{"formula": "YAu2Si2", "sg": "I4/mmm", "case": "Sn substituting for Si, 1 in 10", "xc": "r2SCAN meta-GGA", "density of states within about 0.4 eV of the Fermi level [states/eV per atom]": 0.232}
{"formula": "zinc-blende MgSe", "sg": "F-43m", "case": "Rh substituting for Mg, 12.5% Rh", "xc": "DFT (PBEsol)", "net spin moment of the cell [μB]": 2.916, "largest spin moment on one atom [μB]": 1.588}
{"formula": "N6Nb4TaV", "sg": "R3", "xc": "DFT (PBEsol)", "density of states within about 0.4 eV of the Fermi level [states/eV per atom]": 0.243}
{"formula": "Ag2CoAlS4", "sg": "C2", "xc": "MACE-MPA-0 (machine-learned potential)", "volume [Å³/atom]": 21.1}